Simulation summary

Formula, Space group, Case, Method, Remark, Result
ordered Mg0.125Zn0.875Se, F-43m, "Bi(Mg), atomically ordered alloy", r²SCAN with HSE06 band edges, a further charge may be stable, highest stable charge 1 e; lowest stable charge 0.00 e
ordered Ga0.75Al0.25P, P-43m, "Ge(P), atomically ordered alloy", DD-RSH-CAM, this method missed its lab check, highest stable charge 1 e; lowest stable charge -1 e
ordered In0.25Al0.75P, P-43m, "Sb(In), atomically ordered alloy", r²SCAN with HSE06 band edges, -, highest stable charge 2 e
FeSi-type RuSi, -, Li(i), DD-RSH-CAM, a lower state may be missing; the carriers may be the host's own; a further charge may be stable; this method missed its lab check, highest stable charge 1 e; lowest stable charge 0.00 e
YAG (Y3Al5O12), -, Ag(i), r²SCAN with HSE06 band edges, a lower state may be missing; a further charge may be stable, highest stable charge 3 e
ordered Mg0.5Zn0.5Se, P-4m2, "Hf(Zn), atomically ordered alloy", HSE06, -, highest stable charge 2 e; lowest stable charge 0.00 e
ordered Ga0.25Al0.75P, P-43m, "K(Al), atomically ordered alloy", r²SCAN with HSE06 band edges, -, highest stable charge 1 e; lowest stable charge -2 e
rhombohedral perovskite LaAlO3, -, Cl(i), r²SCAN with HSE06 band edges, a lower state may be missing; a charge may not be stable; a further charge may be stable; the carriers may be the host's own, highest stable charge 3 e
ordered In0.5Al0.5P, P-4m2, Sb(In), HSE06, -, highest stable charge 2 e; lowest stable charge -1 e